GaF3(01-12), fivefold site, reaction Ga(NH3)* + 3 F* → Ga vacancy + GaF3(NH3)(g) at a top Ga atom (originally bonded to 5 F), periodic surface cell, 2.01 nm² in area by HSE06-D3(BJ)//r2SCAN+rVV10 (remark: not checked against measurements) -> E_des(etch product) 4.98 eV
bare bixbyite In2O3(111), reaction InCl3(PMe3)* + 3 H* (on O) → In vacancy holding 3 H + InCl3(PMe3)(g) at a top In atom (originally bonded to 5 O), 1.78 nm² cell by ωB97M-V//r2SCAN+rVV10 (remark: not checked against measurements; a state may be metastable; the last uptake includes an O atom's return to its site) -> E_des(etch product) 2.68 eV
fluorinated (110)-oriented rutile SnO2 with a surface fluorine concentration of 9.3 atoms nm⁻², reaction SnCl2* + 2 F* → Sn vacancy + SnF2Cl2(g) at a top Sn atom (originally bonded to 5 O and 1 F), periodic surface cell, 1.29 nm² in area by ωB97M-V//r2SCAN+rVV10 (remark: not checked against measurements; a state may be metastable; sensitive to the slab's thickness) -> E_des(etch product) 2.87 eV
β-ZrF4 (-111) facet, reaction ZrBr* + 3 F* → Zr vacancy + ZrF3Br(g) at a top Zr atom (originally bonded to 6 F), periodic surface cell, 1.80 nm² in area by rev-vdW-DF2//r2SCAN+rVV10 (remark: not checked against measurements) -> E_des(etch product) 1.96 eV
LiF(100), reaction Li(OCH3)* → Li vacancy + Li(OCH3)(g) at a top Li atom (originally bonded to 5 F), periodic surface cell, 1.18 nm² in area by RPBE//r2SCAN+rVV10 (remark: not checked against measurements) -> E_des(etch product) 2.71 eV
amorphous AlOF, reaction Al(TMEDA)* + 3 F* → Al vacancy + AlF3(TMEDA)(g) (TMEDA = tetramethylethylenediamine) at a top Al atom (originally bonded to 4 F and 2 O), in a rebuilt form of the surface, 1.39 nm² cell by r2SCAN+rVV10 (remark: not checked against measurements; a state may be metastable; one site of one small amorphous model) -> E_des(etch product) 4.93 eV
ScF3(100), fivefold site, reaction Sc(CH3)3* → Sc vacancy + Sc(CH3)3(g) at a top Sc atom (originally bonded to 5 F), periodic surface cell, 1.62 nm² in area by r2SCAN+rVV10 (remark: not checked against measurements; the vacancy's form may be peculiar to r2SCAN+rVV10) -> E_des(etch product) 4.45 eV
β-ZrF4(100), reaction Zr(PMe3)2* + 4 F* → Zr vacancy + ZrF4(PMe3)2(g) at a top Zr atom (originally bonded to 6 F), 1.54 nm² cell by ωB97M-V//r2SCAN+rVV10 (remark: not checked against measurements; a state may be metastable) -> E_des(etch product) 3.99 eV
Cl-covered monoclinic HfO2(-111), 9.2 Cl atoms/nm², reaction Hf(HCOO)4* → Hf vacancy + Hf(HCOO)4(g) at a top Hf atom (originally bonded to 4 O and 3 Cl), periodic surface cell, 1.31 nm² in area by HSE06-D3(BJ)//r2SCAN+rVV10 (remark: not checked against measurements; includes the strain of a crowded layer; may include a rearrangement of the surface) -> E_des(etch product) 4.19 eV
surface-fluorinated wurtzite ZnO(10-10), θ(F) = 11.9 nm⁻², reaction Zn(PMe3)2* + 2 F* → Zn vacancy + ZnF2(PMe3)2(g) at a top Zn atom (originally bonded to 4 F and 1 O), periodic surface cell, 1.34 nm² in area by rev-vdW-DF2//r2SCAN+rVV10 (remark: not checked against measurements; a state may be metastable; the surface is metastable, as it has a lower form) -> E_des(etch product) 3.16 eV
fluorinated α-Al2O3(0001) with 15.3 F/nm², reaction Al(DME)* + 3 F* → Al vacancy + AlF3(DME)(g) (DME = 1,2-dimethoxyethane) at a top Al atom (originally bonded to 3 O and 3 F), periodic surface cell, 1.37 nm² in area by HSE06-D3(BJ)//r2SCAN+rVV10 (remark: not checked against measurements; a state may be metastable) -> E_des(etch product) 2.68 eV
δ-ZnCl2(100) surface, reaction Zn(HCOO)* + Cl* → Zn vacancy + ZnCl(HCOO)(g) at a top Zn atom (originally bonded to 4 Cl), periodic surface cell, 1.82 nm² in area by RPBE//r2SCAN+rVV10 (remark: not checked against measurements) -> E_des(etch product) 1.30 eV
fluorinated (-111) facet of m-ZrO2 carrying 18.0 F per square nanometre, reaction ZrBr* + 3 F* → Zr vacancy + ZrF3Br(g) at a top Zr atom (originally bonded to already come out onto the surface, 6.4 Å from its site, and has 6 F), rebuilt surface, 1.33 nm² simulation cell by ωB97M-V//r2SCAN+rVV10 (remark: not checked against measurements; a state may be metastable; the surface has many rebuilt forms, and lower ones may exist; the surface is metastable, as it has a lower form) -> E_des(etch product) 2.52 eV
5-coordinate surface site on α-AlF3(01-12), reaction Al(CH3)3* → Al vacancy + Al(CH3)3(g) at a top Al atom (originally bonded to 5 F), periodic surface cell, 1.92 nm² in area by r2SCAN+rVV10 (remark: not checked against measurements; a state may be metastable; includes a rearrangement of the surface) -> E_des(etch product) 2.45 eV
HfF4(100) with a single extra HfF4 formula unit, reaction Hf(TMEDA)* + 4 F* → HfF4(TMEDA)(g) (TMEDA = tetramethylethylenediamine) at the added Hf atom (originally bonded to 6 F), periodic surface cell, 1.52 nm² in area by r2SCAN+rVV10 (remark: not checked against measurements) -> E_des(etch product) 2.99 eV
CuCl2(001), reaction Cu(HCOO)2* → Cu vacancy + Cu(HCOO)2(g) at a top Cu atom (originally bonded to 4 Cl), periodic surface cell, 1.67 nm² in area by HSE06-D3(BJ)//r2SCAN+rVV10 (remark: not checked against measurements; a lower magnetic state may exist; a state may be metastable; its electronic state is in doubt) -> E_des(etch product) 2.59 eV